Simulation summary

BiCdCaBaAs (space group Cmc2₁, no. 36) | r²SCAN | total magnetic moment per atom: 0.0 μB per atom
Cd2ZnGe3O9 (space group P-3) | r²SCAN | total magnetic moment per atom: 0.0 μB per atom
Ga₉Co₂Ca (space group P6/mmm, no. 191) | r²SCAN | total magnetic moment per atom: 0.0 μB per atom
PdZr2Se2S2 (space group Pm) | vdW-DF3-opt2 | total magnetic moment per atom: 0.0 μB per atom
SnCaN₂ (space group I4̄2d, no. 122) | HSE | total magnetic moment per atom: 0.0 μB per atom
BiLiS₂ (space group Fd3̄m, no. 227) | r2SCAN+D4 | total magnetic moment per atom: 0.0 μB per atom
Al₂CuLi₂ (space group I4₁/amd, no. 141) | GGA-PBEsol | total magnetic moment per atom: 0.0 μB per atom
Al₂Cu₂Se₃S (space group C2, no. 5) | r²SCAN | total magnetic moment per atom: 0.0 μB per atom
Zn₂Pt₂Ba (space group I4/mmm, no. 139) | GGA-PBEsol | total magnetic moment per atom: 0.0 μB per atom
copper cadmium germanium sulfide (space group Pc, no. 7) | r2SCAN+rVV10 | total magnetic moment per atom: 0.0 μB per atom
Li2IrIn (space group F-43m) | GGA-PBEsol | total magnetic moment per atom: 0.0 μB per atom
Cu₂Li₂Na₂Se₃ (space group I4mm, no. 107) | HSE | total magnetic moment per atom: 0.0 μB per atom
AuKPo (space group I4̄m2, no. 119) | r2SCAN+rVV10 | total magnetic moment per atom: 0.0 μB per atom
Pb₂Mg₄CaGe (space group Amm2, no. 38) | r²SCAN | total magnetic moment per atom: 0.0 μB per atom
Al₂Li₂Si₃O₁₀ (space group P3₁21, no. 152) | r²SCAN | total magnetic moment per atom: 0.0 μB per atom
NaMoO₆As (space group Pca2₁, no. 29) | r²SCAN | total magnetic moment per atom: 0.0 μB per atom